VFe2Rh3 intermetallic [Cmmm, no. 65] by r²SCAN => nearest neighbours (Fe–Rh) 2.57 Å, nearest neighbours (V–Rh) 2.58 Å